DFT results

We ran PBEsol on a Sc4SiTe3(100) slab [I4/mmm, tetragonal] (t_film = 14.2 Å) and found that its computed band gap is 0.00 eV.

We ran SevenNet-0 (machine-learned potential) on SnSr4P [P4/mmm, tetragonal] (remark: without LO-TO splitting) and found that its highest zone-center phonon is 143 cm-1.

We ran PBEsol on Zn2Mg3Sr4 [C2/m, monoclinic] and found that its bulk modulus is 21 GPa.

We ran PBEsol on a neutral As vacancy (5-fold site) in Sr2Cu4GeAs3 [P-4m2] (30-atom cell, from the pure elements) and found that its formation energy is 2.89 eV.

We ran r²SCAN+D3(BJ)-ATM on a neutral O vacancy (next to 1 Si) in HfSn2SiO8 [Immm] (24-atom cell, from the pure elements) and found that its formation energy is 4.26 eV.

We ran HISS on an atomically thin sheet of SnZrHfSe6 and found that its ionization potential is 6.81 eV.

When the (101) surface of TiNi4Al5 [P4/mmm] (11.2 Å film) is calculated with HLE17, the work function is 4.78 eV.

We ran r²SCAN+D4 on a TlK2PO4(100) slab [Imm2, orthorhombic] (t_film = 5.7 Å) and found that its ionization potential is 3.30 eV.

We ran PBEsol on the V_In⁰ defect in InRh3Mg2 [Cmmm, orthorhombic] (54-atom simulation cell, with respect to the elemental phases) and found that its formation energy is 4.06 eV.

We ran PBEsol on FeRe4Si3 [I4/mcm, tetragonal] and found that its density of states within about 0.4 eV of the Fermi level is 0.742 states/eV per atom, its spin polarisation near the Fermi level is -10.49 % and its largest spin moment on one atom is 1.319 μB.

We ran r2SCAN on the V_Na⁰ defect in sodium permanganate [P2_1/c, monoclinic] (cell size N_atoms = 24) and found that its net spin moment of the cell is 1 μB and its largest spin moment on one atom is 0.349 μB.

We ran r2SCAN on SnAg7 [Fm-3m, cubic] and found that its lattice constant a is 8.317 Å.

When CuCo3NbTa [R3m, rhombohedral] is calculated with LDA, the density of states within about 0.4 eV of the Fermi level is 1.355 states/eV per atom.

We ran r2SCAN on the Ge_Rh⁰ defect in RhSrGe3 [I4mm, tetragonal] (cell size N_atoms = 25) and found that its density of states within about 0.4 eV of the Fermi level is 0.315 states/eV per atom.

When a ZnTi8Sb2(001) slab [C2/m, monoclinic] (t_film = 12.7 Å) is calculated with MACE-MPA-0 (machine-learned potential), the surface energy is 1.22 J/m2.

When a copper indium sulfide(110) slab [Pnma, orthorhombic] (t_film = 9.2 Å) is calculated with BLYP, the electron affinity is 4.34 eV. Experimentally, CuInS2 (chalcopyrite, I-42d) has an electron affinity of 4.04 eV.

We ran r²SCAN+D3(BJ) on an atomically thin sheet of SiBiTe3 [P-31m, trigonal] (1L) and found that its electron affinity is 3.76 eV.

We ran r²SCAN+rVV10 on the W_Cu defect in 3R β-CuCNS [R3m, rhombohedral] (1/8 substitution) and found that its net spin moment of the cell is 1 μB and its largest spin moment on one atom is 0.198 μB.

We ran MS-B86bl on the Ga_Sn defect in SnPd2 [Pnma, orthorhombic] (1/8 substitution) and found that its density of states within about 0.4 eV of the Fermi level is 0.327 states/eV per atom.

We ran HSE12s+SOC on the Al_Rh⁰ defect in Al6RhBa [P4/mmm, tetragonal] (cell size N_atoms = 32) and found that its density of states within about 0.4 eV of the Fermi level is 0.276 states/eV per atom.

We ran PBEsol on Pt5Ta [Cmmm, orthorhombic] and found that its volume is 15.3 Å³/atom.

When Ni2CoMn [I4/mmm, tetragonal] is calculated with PET-OMat-S (machine-learned potential), the elastic constant C44 is 118.3 GPa and the Poisson's ratio (Hill average) is 0.277.

When RhRuSr2Si2 [P-4m2, tetragonal] is calculated with rev-vdW-DF2, the density of states within about 0.4 eV of the Fermi level is 0.507 states/eV per atom.

We ran HSE12 on the (001) surface of VOF [P41212] (6.1 Å film) (remark: doubtful: this k-mesh is coarse for a metal) and found that its ionization potential is 5.94 eV.